1. Zr4IrPt3Au4 [Amm2]: LDA total magnetic moment per atom 0.00 μ_B/atom
2. K$_{7}$LaIrTa$_{7}$O$_{24}$ [P1, triclinic]: r2SCAN total magnetic moment per atom 0.00 μ_B/atom
3. Ca$_{3}$Sc$_{2}$Hf$_{5}$N$_{10}$ [C2/m, monoclinic]: r2SCAN total magnetic moment per atom 0.00 μ_B/atom
4. LiRu$_{9}$ [P$\bar{6}$m2, hexagonal]: r2SCAN total magnetic moment per atom 0.00 μ_B/atom
5. CaLa$_{2}$Sb$_{2}$ [P4/mbm, tetragonal]: r²SCAN+rVV10 total magnetic moment per atom 0.00 μ_B/atom
6. NaCu$_{2}$SbS$_{4}$ [I$\bar{4}$, tetragonal]: HSE06+D3 total magnetic moment per atom 0.00 μ_B/atom
7. Zn$_{2}$Ta$_{2}$NF$_{11}$ [P4/mmm, tetragonal]: r2SCAN total magnetic moment per atom 0.00 μ_B/atom
8. PtZnGe [F-43m]: r²SCAN+rVV10 total magnetic moment per atom 0.00 μ_B/atom
9. Th3Ni3Sb4 [I-43d]: r²SCANh total magnetic moment per atom 0.00 μ_B/atom
10. HoErHfB6 [P6mm]: r²SCAN+rVV10 (remark: 4f moments left out) total magnetic moment per atom 0.00 μ_B/atom
11. MgO [P$\bar{6}$m2, hexagonal]: r2SCAN total magnetic moment per atom 0.00 μ_B/atom
12. CdInGaGeN$_{4}$ [I$\bar{4}$, tetragonal]: r2SCAN total magnetic moment per atom 0.00 μ_B/atom
13. Sc5AsS6 [P1]: r²SCANh total magnetic moment per atom 0.00 μ_B/atom
14. TiAs$_{2}$O$_{5}$ [P2$_{1}$, monoclinic]: HSE06 total magnetic moment per atom 0.00 μ_B/atom
15. Ba$_{3}$OSe$_{2}$ [P4/nmm, tetragonal]: HSE06 total magnetic moment per atom 0.00 μ_B/atom
16. Nb$_{4}$GeB$_{4}$ [Immm, orthorhombic]: r2SCAN total magnetic moment per atom 0.00 μ_B/atom
17. RbCdAs [P213]: r2SCAN total magnetic moment per atom 0.00 μ_B/atom
18. YbSiAs2 [I-42d]: r2SCAN total magnetic moment per atom 0.00 μ_B/atom
19. AgZn$_{2}$InS$_{4}$ [I$\bar{4}$2m, tetragonal]: HSE06 total magnetic moment per atom 0.00 μ_B/atom
20. Ni8PtGa18S36 [C2/m]: r²SCAN+rVV10 total magnetic moment per atom 0.00 μ_B/atom
21. Na$_{2}$Ti$_{4}$O$_{9}$ [P$\bar{3}$c1, trigonal]: r²SCAN+rVV10 total magnetic moment per atom 0.00 μ_B/atom
22. TaWCN [P$\bar{6}$, hexagonal]: r2SCAN total magnetic moment per atom 0.00 μ_B/atom
23. Pd$_{5}$Al$_{4}$Sn$_{2}$ [P$\bar{3}$m1, trigonal]: r2SCAN total magnetic moment per atom 0.00 μ_B/atom
24. MgIr$_{5}$Ag$_{2}$ [P2/m, monoclinic]: r2SCAN total magnetic moment per atom 0.00 μ_B/atom
25. BaLaGaTaN3 [Cmcm]: r2SCAN total magnetic moment per atom 0.00 μ_B/atom
26. KLa$_{3}$NiPtTe$_{3}$ [R$\bar{3}$m, rhombohedral]: r²SCAN+D4 total magnetic moment per atom 0.00 μ_B/atom
27. Cs$_{2}$Ca$_{6}$Au$_{2}$PbSb$_{3}$ [I4mm, tetragonal]: r²SCAN+rVV10 total magnetic moment per atom 0.00 μ_B/atom
28. KWO3 [Pm-3m]: r²SCAN+rVV10 total magnetic moment per atom 0.00 μ_B/atom
29. Nb$_{2}$Al [P4$_{2}$/mnm, tetragonal]: r2SCAN total magnetic moment per atom 0.00 μ_B/atom
30. Ba$_{6}$Ge$_{3}$B$_{4}$N$_{4}$ [Pm, monoclinic]: r²SCAN+rVV10 total magnetic moment per atom 0.00 μ_B/atom
31. Zr$_{3}$Ti$_{3}$W$_{4}$S$_{20}$ [P3, trigonal]: r²SCAN+rVV10 total magnetic moment per atom 0.00 μ_B/atom
32. Ba$_{2}$BiTaO$_{6}$ [R$\bar{3}$, rhombohedral]: r²SCAN+rVV10 total magnetic moment per atom 0.00 μ_B/atom